Q: What does MS-B86bl give for the (112̄0) surface plane of Sc₂AsTe (R3̄m, rhombohedral) (film thickness 13.8 Å)?
A: The electron work function is 3.30 eV.

Q: What does r2SCAN give for a neutral Zn vacancy (next to 7 Pt, 1 Rh and 4 Zn) in RhPt5Zn6 (P2/m) (24-atom cell)?
A: The electronic DOS in a window of about ±0.4 eV centered on the Fermi energy is 0.312 states/eV per atom.

Q: What does PET-OMat-S (machine-learned potential) give for a neutral Mg interstitial in KMgAuSe2 (P2/c) (30-atom cell, from the pure elements)?
A: The energy of formation is 0.39 eV.

Q: What does LDA give for a film, in (010) orientation, of InCaBr₃ (around 14 angstroms thick, outermost indium swapped out for silver)?
A: The E_vac − E_CBM is 3.56 eV.

Q: What does HSE06 give for the (100) surface plane of Al₂Zn₂Ca (I4/mmm, tetragonal) (film thickness 8.2 Å)?
A: The calculated E_gap is 0.00 eV.

Task: estimate the r²SCAN+rVV10 result for a chromium-for-platinum substitution in PtSnNbS₆ (P3m1, trigonal) (substitution level 1/4) (remark: doubtful: the cells may be in different spin or electronic states, so their differences needn't come from the stated change).
Answer: substitution energy -0.61 eV

Q: What does PBEsol give for a cadmium-for-scandium substitution in CuNiScMg (F4̄3m, cubic) (substitution level 1/8)?
A: The substitution energy is 1.04 eV.

Q: What does r2SCAN give for the (101̄0) surface plane of AgAu₅ (P6̄2m, hexagonal) (film thickness 17.2 Å)?
A: The surface energy γ is 1.07 J m⁻².

Task: estimate the r2SCAN result for the (100) surface plane of PtB (I4/mmm, tetragonal) (film thickness 5.7 Å).
Answer: nearest-neighbor distance averaged over all atoms 1.898 angstrom, film thickness measured between the outermost atomic centers 3.712 angstrom and separation of the closest pair of atoms 1.675 angstrom

Task: estimate the N12 result for MoW₂Ta₂S₁₀ (Cm, monoclinic) (remark: doubtful: it includes the strain energy of another functional's geometry).
Answer: ΔE_f -0.91 eV/atom

Task: estimate the HLE16 result for the (11-20) surface of KMnVF6 (P312) (10.9 Å film).
Answer: maximum atom-resolved spin moment 4.732 Bohr magnetons

Q: What does HSE06 give for a hafnium-for-zirconium substitution (site 2 of 2) in Zr₄LaSe₈ (R3̄m, rhombohedral) (substitution level 1/16)?
A: The electronic DOS in a window of about ±0.4 eV centered on the Fermi energy is 0.278 states/eV per atom.

Task: estimate the PBEsol result for Sn₂Si₅ (P1, triclinic).
Answer: electronic DOS in a window of about ±0.4 eV centered on the Fermi energy 0.125 states/eV per atom

Task: estimate the HSE06 result for Zn₂MgS₃ (Cmc2₁, orthorhombic).
Answer: calculated direct band gap 3.774 eV

Task: estimate the r2SCAN result for the (100) surface plane of TiZr₂N (Immm, orthorhombic) (film thickness 8.2 Å).
Answer: electron work function 2.80 eV

Task: estimate the r2SCAN result for the (101̄1) surface plane of In₄AuNi₂ (R3̄m, rhombohedral) (film thickness 3.6 Å).
Answer: electron work function 4.06 eV